DFT results

formula	symmetry	experiment	theory	remark	result
chromium(II) fluoride (CrF2)	P42/mnm, no. 136	CrF2 (distorted rutile, P21/c): ordered moment = 3.96 μB (for Cr)	r2SCAN	-	largest atomic moment 3.14 μB; magnetisation 1.12 T; lead of parallel spins over the best other order 2 meV per magnetic atom
Be1 Fe1 O4 Si1	R3, no. 146	-	r²SCAN+U	-	largest atomic moment 3.36 μB; magnetisation 0.00 T; lead of parallel spins over the best other order -2 meV per magnetic atom
Al3 B11 O33 V8	R32, no. 155	-	r2SCAN	the magnetic order is undecided	largest atomic moment 1.59 μB; magnetisation 0.39 T; lead of parallel spins over the best other order 0.0 meV per magnetic atom
Co1 Fe5 Ni4	P4/m, no. 83	-	r2SCAN	-	largest atomic moment 2.99 μB; magnetisation 1.97 T; size of the spin polarisation at Fermi level 64 %; lead of parallel spins over the best other order 103 meV per magnetic atom
LiCm7O12	R-3, no. 148	-	r2SCAN	the magnetic order is undecided	largest atomic moment 6.23 μB; magnetisation 0.00 T; size of the spin polarisation at Fermi level 0.00 %; lead of parallel spins over the best other order -1 meV per magnetic atom
Mn3 Rb2 Te4	Ibam, no. 72	-	r²SCAN+rVV10	-	largest atomic moment 4.30 μB; magnetisation 0.00 T; lead of parallel spins over the best other order -223 meV per magnetic atom
Cr2 Mn2 Ni2 O9	P-3c1, no. 165	-	r²SCAN+U	-	largest atomic moment 2.71 μB; magnetisation 0.00 T; lead of parallel spins over the best other order -27 meV per magnetic atom
vanadium dioxide (VO2)	I4/m, no. 87	-	r2SCAN	-	largest atomic moment 0.85 μB; magnetisation 0.33 T; size of the spin polarisation at Fermi level 100 %; lead of parallel spins over the best other order 7 meV per magnetic atom
Hg2 Pd5 Ti1	Immm, no. 71	-	r2SCAN	the magnetic order is undecided	largest atomic moment 0.41 μB; magnetisation 0.03 T; size of the spin polarisation at Fermi level 51 %; lead of parallel spins over the best other order 3 meV per magnetic atom
ordered MnTe0.5S0.5	Pmn21, no. 31	-	r²SCAN+rVV10	-	largest atomic moment 4.15 μB; magnetisation 0.00 T; lead of parallel spins over the best other order -168 meV per magnetic atom
F10 Mn2 O2 Rb6 Zr1	I4/mmm, no. 139	-	r²SCAN+U+rVV10	-	largest atomic moment 4.21 μB; magnetisation 0.00 T; lead of parallel spins over the best other order -25 meV per magnetic atom
CoZn	Pmma	-	r2SCAN	-	largest atomic moment 1.79 μB; magnetisation 0.00 T; size of the spin polarisation at Fermi level 0.00 %; lead of parallel spins over the best other order -39.1 meV per magnetic atom
Al7 Ge1 Re4	P4mm, no. 99	-	r2SCAN	-	largest atomic moment 0.41 μB; magnetisation 0.16 T; size of the spin polarisation at Fermi level 60 %; lead of parallel spins over the best other order 17 meV per magnetic atom
Tb3Al	Pm-3m	-	r2SCAN	4f moments left out; the magnetic order is undecided	largest atomic moment 0.16 μB; magnetisation 0.08 T; size of the spin polarisation at Fermi level 5 %; lead of parallel spins over the best other order 2 meV per magnetic atom
Co1 Fe1 Se2	P-4m2, no. 115	-	HSEsol	-	largest atomic moment 3.44 μB; magnetisation 0.00 T; lead of parallel spins over the best other order -126 meV per magnetic atom
Fe2Pd	Fd-3m	-	r2SCAN	-	largest atomic moment 2.91 μB; magnetisation 1.77 T; size of the spin polarisation at Fermi level 53 %; lead of parallel spins over the best other order 184 meV per magnetic atom
Fe2Al3Si	Fd-3m	-	r2SCAN	-	largest atomic moment 1.27 μB; magnetisation 0.00 T; size of the spin polarisation at Fermi level 0.00 %; lead of parallel spins over the best other order -39 meV per magnetic atom
ThNpO4	P4/mmm	-	r²SCAN+U	the magnetic order is undecided	largest atomic moment 2.70 μB; magnetisation 0.42 T; lead of parallel spins over the best other order 0.0 meV per magnetic atom
ordered W0.5Mo1.5O3	R3, no. 146	-	r²SCAN+U	-	largest atomic moment 1.70 μB; magnetisation 0.00 T; lead of parallel spins over the best other order -237 meV per magnetic atom
Ca1 Fe1 N1	P42/mmc, no. 131	-	r2SCAN	-	largest atomic moment 2.27 μB; magnetisation 0.00 T; size of the spin polarisation at Fermi level 0.00 %; lead of parallel spins over the best other order -408 meV per magnetic atom
B2 Be2 Ru1 Y1	Pbam, no. 55	-	r2SCAN	the magnetic order is undecided	largest atomic moment 0.36 μB; magnetisation 0.00 T; size of the spin polarisation at Fermi level 0.00 %; lead of parallel spins over the best other order -3 meV per magnetic atom
O7 V6	R-3, no. 148	-	r2SCAN	-	largest atomic moment 1.87 μB; magnetisation 0.00 T; lead of parallel spins over the best other order -283 meV per magnetic atom
CaLa5	P-3m1	-	r2SCAN	-	largest atomic moment 0.41 μB; magnetisation 0.00 T; size of the spin polarisation at Fermi level 0.00 %; lead of parallel spins over the best other order -20 meV per magnetic atom
Al1 Nb3 Ti4	Im-3m, no. 229	-	r2SCAN	-	largest atomic moment 0.78 μB; magnetisation 0.00 T; size of the spin polarisation at Fermi level 0.00 %; lead of parallel spins over the best other order -19 meV per magnetic atom
Ba1 Nb4 O14 Ta3 Ti1	Pmc21, no. 26	-	r2SCAN	-	largest atomic moment 0.27 μB; magnetisation 0.00 T; lead of parallel spins over the best other order -8 meV per magnetic atom
Be2 Ni1 V1	Fm-3m, no. 225	-	PBEsol	-	largest atomic moment 0.89 μB; magnetisation 0.39 T; size of the spin polarisation at Fermi level 78 %; lead of parallel spins over the best other order 52 meV per magnetic atom
Be1 La1 Si1	P63/mmc, no. 194	-	r2SCAN	-	largest atomic moment 0.16 μB; magnetisation 0.11 T; size of the spin polarisation at Fermi level 30 %
Nb2 Ni1 Se6	P-3m1, no. 164	-	r²SCAN+rVV10	the magnetic order is undecided	largest atomic moment 0.46 μB; magnetisation 0.00 T; size of the spin polarisation at Fermi level 0.00 %; lead of parallel spins over the best other order -1 meV per magnetic atom
α-nickel(II) sulfide	P63/mmc, no. 194	ordered moment = 1.7 μB (nickel arsenide structure, for Ni, low-temperature antiferromagnetic phase)	r2SCAN	-	largest atomic moment 1.22 μB; magnetisation 0.00 T; lead of parallel spins over the best other order -277 meV per magnetic atom
Na1 S2 V1	C2/m, no. 12	-	r2SCAN	the magnetic order is undecided	largest atomic moment 1.79 μB; magnetisation 0.32 T; size of the spin polarisation at Fermi level 100 %; lead of parallel spins over the best other order 2 meV per magnetic atom
Mn2 W1	P63/mmc, no. 194	-	r2SCAN	-	largest atomic moment 2.66 μB; magnetisation 0.00 T; size of the spin polarisation at Fermi level 0.00 %
CeCmO4	P21/m, no. 11	-	r2SCAN	-	largest atomic moment 5.91 μB; magnetisation 0.93 T; size of the spin polarisation at Fermi level 100 %; lead of parallel spins over the best other order 7 meV per magnetic atom